- diamond cubic Si in #227, substitutional Ni atom, charge -1, spin 1/2, about Cs symmetry, nucleus: Si with 1 Ni at 2.27 Å and 3 Si at 2.35 to 2.39 Å, 2.27 Å from the atom with the most spin, mean of 2 alike: HSE (remark: not the lowest state that a search found; the ground state is unsure; the isotropic part lacks core polarization) principal ²⁹Si hyperfine value (smallest in size) -95.5 MHz, principal ²⁹Si hyperfine value (middle in size) -97.8 MHz, principal ²⁹Si hyperfine value (largest in size) -122 MHz
- 4H-SiC, O-B pair (O_{i}–B_{Si}), 4H polytype, charge 0, spin 1/2, on the hexagonal site of Si, about C1 symmetry, nucleus: Si with 4 C at 1.82 to 1.89 Å, 1.82 Å from the atom with the most spin, mean of 2 alike: HSE (remark: the isotropic part lacks core polarization) principal ²⁹Si hyperfine value (smallest in size) 31.0 MHz, principal ²⁹Si hyperfine value (middle in size) 32.5 MHz, principal ²⁹Si hyperfine value (largest in size) 34.5 MHz